Simulation summary

[HSE06 on r2SCAN geometries] amorphous In-Ga-Zn oxide (In:Ga:Zn = 1:4:1), O atom (bonded to 3 Ga and 1 Zn; to 2 Ga and 1 Zn without the defect; 2.30 Å from the defect) at an O vacancy holding one H (charge -1; as H on metal; the missing O was bonded to 1 In and 2 Ga; nearest metals In at 1.8 Å, Ga at 1.8 Å, Ga at 2.4 Å, Ga at 3.2 Å and Ga at 3.3 Å) (remark: such values missed their lab check; a learned potential made the glass; metals trap two of the electrons, and in HSE06 such forms are almost never as stable as charge +1): ¹⁷O quadrupolar coupling constant C_Q = -3.20 MHz
[HSE06 on r2SCAN geometries] amorphous In-Ga-Zn oxide (In:Ga:Zn = 1:3:6), O atom (neighbours Ga at 1.90 Å (which has 5 O), Zn at 1.95 Å (4 O), In at 2.13 Å (5 O), Zn at 2.48 Å (4 O); 2.6 Å from the defect) at an O vacancy holding two H (charge 0; as two H on metals; the missing O was bonded to 3 In and 1 Zn; nearest metals Zn at 2.3 Å, In at 2.3 Å, In at 2.4 Å, In at 2.5 Å and In at 3.0 Å) (remark: such values missed their lab check; a learned potential made the glass): ¹⁷O quadrupolar coupling constant C_Q = 3.16 MHz, ηQ = 0.30
[r2SCAN] amorphous form of In2O3, O atom (bonded to 4 In; 2.70 Å from the defect) at interstitial H (charge -1; as H on metal; nearest metals In at 1.9 Å, In at 2.1 Å, In at 2.9 Å, In at 3.3 Å and In at 3.4 Å) (remark: such values missed their lab check; a learned potential made the glass; usually not the lowest form at this charge): ¹⁷O quadrupolar coupling constant C_Q = 1.65 MHz, ηQ = 0.75
[HSE06 on r2SCAN geometries] amorphous In-Ga-Zn-O (In:Ga:Zn = 5:1:3), O atom (bonded to 1 In and 3 Zn; 3.11 Å from the defect) at an O vacancy (charge +2; the missing O was bonded to 2 In and 2 Zn; nearest metals In at 2.1 Å, Zn at 2.2 Å, In at 2.6 Å, Zn at 2.8 Å and In at 3.4 Å) (remark: such values missed their lab check; a learned potential made the glass): ¹⁷O quadrupolar coupling constant C_Q = 2.57 MHz
[r2SCAN with semicore states] amorphous form of Ga2O3, O atom (bonded to 3 Ga at 1.86 to 1.95 Å), sample 5, generated by quenching, no defect introduced (remark: such values missed their lab check; a learned potential made the glass): ¹⁷O quadrupolar coupling constant C_Q = 5.39 MHz
[r2SCAN] amorphous In-Ga-Zn-O (In:Ga:Zn = 3:2:1), O atom (bonded to 2 In and 1 Ga; 3.30 Å from the defect) at an O vacancy with one H 2.9 Å away (charge -1; as H on metal; the missing O was bonded to 1 In, 1 Ga and 2 Zn; the metals nearest to the vacant site are Ga at 1.7 Å, In at 1.9 Å, Zn at 2.2 Å, Zn at 2.3 Å and In at 3.6 Å) (remark: such values missed their lab check; a learned potential made the glass; it may ionize in a larger cell; metals trap two of the electrons, and in HSE06 such forms are almost never as stable as charge +1): ¹⁷O quadrupolar coupling constant C_Q = 4.00 MHz, ηQ = 0.20
[LAK on r2SCAN geometries] amorphous In-Ga-Zn-O (In:Ga:Zn = 2:1:1), O atom (bonded to 3 In and 1 Zn; 3.07 Å from the defect) at an O vacancy holding two H (charge 0; as two H on metals; the missing O was bonded to 3 In; nearest metals In at 1.9 Å, In at 2.1 Å, In at 2.3 Å, In at 3.1 Å and Ga at 3.4 Å) (remark: such values missed their lab check; a learned potential made the glass): ¹⁷O quadrupolar coupling constant C_Q = -1.56 MHz
[LAK on r2SCAN geometries] amorphous In-Ga-Zn-O (In:Ga:Zn = 1:2:1), O atom (bonded to 2 In and 2 Ga; 3.47 Å from the defect) at an O vacancy with one H 3.9 Å away (charge -1; as H on metal; the missing O was bonded to 1 In, 2 Ga and 1 Zn; the metals nearest to the vacant site are Ga at 1.8 Å, In at 2.0 Å, In at 2.2 Å, Zn at 2.5 Å and In at 3.2 Å) (remark: such values missed their lab check; a learned potential made the glass; the structure isn't a minimum in HSE06; metals trap two of the electrons, and in HSE06 such forms are almost never as stable as charge +1; the sign means little, as η is near 1): ¹⁷O quadrupolar coupling constant C_Q = 2.72 MHz
[r2SCAN with semicore states] a-GaZnO (Ga:Zn = 1:5), O atom (bonded to 4 Zn at 1.96 to 2.00 Å) (the lower in coupling of 2 such), sample 4, generated by quenching, no defect introduced (remark: such values missed their lab check; a learned potential made the glass): ¹⁷O quadrupolar coupling constant C_Q = -1.69 MHz
[HSE06 on r2SCAN geometries] amorphous Ga-Zn oxide (Ga:Zn = 2:1), O atom (bonded to 2 Ga and 1 Zn; 2.72 Å from the defect) at an O vacancy holding two H (charge +2; as one H on metal and a hydroxyl; the missing O was bonded to 2 Ga and 1 Zn; nearest metals Ga at 1.8 Å, Ga at 1.9 Å, Zn at 3.2 Å, Ga at 3.4 Å and Ga at 3.5 Å) (remark: such values missed their lab check; a learned potential made the glass): ¹⁷O quadrupolar coupling constant C_Q = 5.05 MHz
[LAK on r2SCAN geometries] amorphous In-Zn oxide (In:Zn = 5:1), O atom (bonded to 3 In; 3.87 Å from the defect) at an O vacancy holding two H (charge 0; as two H on metals; the missing O was bonded to 2 In and 1 Zn; nearest metals Zn at 1.9 Å, In at 2.2 Å, In at 2.4 Å, Zn at 3.2 Å and In at 3.4 Å) (remark: such values missed their lab check; a learned potential made the glass; the structure isn't a minimum in HSE06): ¹⁷O quadrupolar coupling constant C_Q = 2.73 MHz
[r2SCAN] amorphous Ga-Zn oxide (Ga:Zn = 1:1), O atom (bonded to 1 Ga and 2 Zn; 2.71 Å from the defect) at an O vacancy with one H 3.9 Å away (charge -1; as H on metal; the missing O was bonded to 3 Ga; the metals nearest to the vacant site are Ga at 1.3 Å, Ga at 1.5 Å, Zn at 1.8 Å, Zn at 3.2 Å and Zn at 3.3 Å) (remark: such values missed their lab check; a learned potential made the glass; metals trap two of the electrons): ¹⁷O quadrupolar coupling constant C_Q = 4.70 MHz, ηQ = 0.37
[LAK on r2SCAN geometries] amorphous In-Zn oxide (In:Zn = 1:2), O atom (bonded to 1 In and 2 Zn; 2.98 Å from the defect) at interstitial H (charge -1; as H on metal; nearest metals Zn at 1.8 Å, In at 1.9 Å, In at 2.3 Å, Zn at 2.8 Å and Zn at 3.2 Å) (remark: such values missed their lab check; a learned potential made the glass; usually not the lowest form at this charge; includes a lasting rearrangement of the glass): ¹⁷O quadrupolar coupling constant C_Q = 3.78 MHz
[LAK on r2SCAN geometries] amorphous In-Ga-Zn-O (In:Ga:Zn = 10:1:1), O atom (bonded to 2 In and 1 Ga; 3.47 Å from the defect) at an O vacancy holding one H (charge -1; as H on metal; the missing O was bonded to 3 In and 1 Ga; nearest metals In at 1.8 Å, Ga at 1.9 Å, In at 2.4 Å, In at 2.8 Å and In at 3.4 Å) (remark: such values missed their lab check; a learned potential made the glass; it may ionize in a larger cell; metals trap two of the electrons, and in HSE06 such forms are almost never as stable as charge +1): ¹⁷O quadrupolar coupling constant C_Q = 3.47 MHz
[r2SCAN with semicore states] a-InZnO (In:Zn = 2:1), O atom (bonded to 4 In at 2.05 to 2.34 Å), sample 8, generated by quenching, no defect introduced (remark: such values missed their lab check; a learned potential made the glass; the sign means little, as η is near 1): ¹⁷O quadrupolar coupling constant C_Q = -1.54 MHz
[LAK on r2SCAN geometries] amorphous In-Ga oxide (In:Ga = 2:1), O atom (bonded to 3 In and 1 Ga; 2.60 Å from the defect) at interstitial H (charge +1; as a hydroxyl; nearest metals In at 2.6 Å, In at 2.6 Å, In at 2.8 Å, Ga at 2.8 Å and Ga at 3.0 Å) (remark: such values missed their lab check; a learned potential made the glass): ¹⁷O quadrupolar coupling constant C_Q = -2.05 MHz